Calculated properties

When one nitrogen atom introduced into the amorphous WN structure (in one cell, at the highest saddle of the easiest endless path, with nearby atoms W 1.95, W 2.01, W 2.08, N 2.16, W 2.26 Å away, without zero-point energy) is calculated with PBEsol on rescaled r2SCAN geometries (remark: not checked against measurements; a saddle's energy may be too low, if the glass itself settled; one hop may have a higher saddle; exchange with the host's own atoms wasn't searched, and may be easier; for H in metallic glasses such barriers are mostly above the measured ones; a learned potential made the glass), the activation energy of permeation (per atom, from N2 gas) is 1.67 eV and the activation energy of diffusion is 2.38 eV. We ran LAK on r2SCAN geometries on an O atom (bonded to 1 In and 3 Zn at 1.95 to 2.40 Å) in amorphous InGaZnO_x (In/Ga/Zn molar ratio 2/1/2) (sample 2, generated by quenching, no defect introduced) (remark: such values missed their lab check; a learned potential made the glass) and found that its quadrupole coupling C_Q of ¹⁷O is 2.45 MHz. When the [1-210]-oriented step edge, as found on vicinal surfaces inclined toward (10-10), on the (10-11) face of elemental ruthenium (#194) (vicinal surface: (30-32), unreconstructed, step height: one layer, terrace width: 13.4 Å, terrace termination: short d_12, edge termination: 2nd lowest PBEsol energy, min. CN: 6 (Ru), site average: Ru atoms with CN 8, r_cut = 3.15 Å) is calculated with GGA-PBEsol, the outward displacement from the bulk site (normal to the vicinal surface) is -0.11 Å, the mean change in its bond lengths from the bulk is -1.6 % and the centre of its occupied d states (relative to the Fermi level) is -2.63 eV. We ran r²SCAN on an O atom (neighbours Zn at 1.83 Å (which has 3 O), Ga at 1.85 Å (4 O), Zn at 1.95 Å (5 O); 3.5 Å from the defect) at an O vacancy holding one H (charge +1; as H on metal; the missing O was bonded to 1 Ga and 2 Zn; nearest metals Ga at 1.8 Å, Zn at 2.0 Å, Zn at 2.5 Å, Zn at 3.5 Å and Zn at 3.7 Å) in amorphous In-Ga-Zn oxide (In:Ga:Zn = 1:1:2) (remark: such values missed their lab check; a learned potential made the glass) and found that its quadrupole coupling C_Q of ¹⁷O is 4.58 MHz and its field-gradient asymmetry η is 0.58. When a Ga dangling bond (backed by two As and one O) near the interface of Al2O3 on Ga-terminated GaAs(001) (0.5 Å into the GaAs from interface 2, the lower cation-terminated (001) face of GaAs against Al2O3, total charge 0, reaction: Ga• + H2O → Ga-OH + H) is calculated with LC-ωPBE (remark: one path at one site in one model; the released atom ends up bonded, not free; not checked against measurements), the energy of the transition state relative to the neutral dangling bond alone and H2O in the gas is 0.56 eV. We ran r2SCAN+rVV10 on the band of the rock of CH3 bonded to Si (mixed with the antisymmetric Si-C stretch of CH3 bonded to Si; the 3rd highest in wavenumber of 3 such; 2 modes per cell) at the reacting site after the step Si-H* + SiMe3(NMe2) → Si-SiMe3* + HNMe2 on Si(110):H with one H on every atop site (simulation cell of 1.3 nm²) (remark: the product may have lower forms) and found that its harmonic wavenumber of the band's lowest mode is 679 cm-1 and its harmonic wavenumber of the band's highest mode is 691 cm-1. We ran detailed balance with unit sticking on r2SCAN+rVV10//rev-vdW-DF2 on SiBrCl3/C49-TiSi2(021) (Si-terminated, a < c < b) (remark: the same calculation in rev-vdW-DF2 missed its lab check on binding energies) and found that its log10 of the desorption rate constant in s⁻¹ (200 °C) is 13.0, its log10 of the desorption rate constant in s⁻¹ (300 °C) is 13.5 and its log10 of the desorption rate constant in s⁻¹ (400 °C) is 13.9. When the etch step (*N)2(*NH)SiF + HCl(g) + NH3(g) → (*N)2SiClF···*NH2 + NH3(g) (HCl adding across the Si-N back bond (to *NH), with NH3 as the proton's relay) on β-Si3N4(0001) slab capped with 6.0 NH2/nm² and 6.0 NH/nm² (in-plane cell area of 1.50 nm²) is calculated with transition-state theory on rev-vdW-DF2//r2SCAN+rVV10 (remark: r2SCAN+rVV10 missed its lab check on barriers; a higher saddle may lie on the way; the saddle covers only a later part of the step), the log10 of the rate constant of crossing the barrier in s⁻¹ (from the start of the path, 25 °C) is -27.3, the log10 of the rate constant of crossing the barrier in s⁻¹ (from the start of the path, 250 °C) is -10.2 and the log10 of the rate constant of crossing the barrier in s⁻¹ (from the start of the path, 600 °C) is -1.1. When chlorine interstitial (Cl_i) in a-In-Ga-Zn-O with In:Ga:Zn = 3:2:1 (E_F = E_CBM, μ = ½E(Cl2)) is calculated with DD-PBE0 (remark: a learned potential made the glass; not checked against measurements), the standard deviation over sites of the formation energy (charge -1) is 0.45 eV. When a C atom (bonded to H, O and 2 C) of intact adsorbed AlMe2(OiPr) on clean (100) surface of TiN (θ = 0.86 nm⁻²) is calculated with r2SCAN on r2SCAN+rVV10 geometries, the Bader charge of C (ground state) is 0.56 e. We ran r2SCAN-D4//ωB97X-D3(BJ) on Fe(CO)2(NO)2 → Fe(CO)(NO)2 + CO (gas phase) (remark: not checked against measurements) and found that its bond dissociation energy at 0 K is 1.75 eV. We ran rev-vdW-DF2 on AlI4 on the Al-terminated (110) surface of Al3Ti (remark: a pose with a barely broken bond is lower; some starts fell apart, so it may be short-lived) and found that its net Bader charge on the adsorbate is -0.75 e, its work function change on adsorption (one adsorbate per 1.4 nm²) is 0.62 eV and its highest harmonic wavenumber of the adsorbate is 374 cm-1.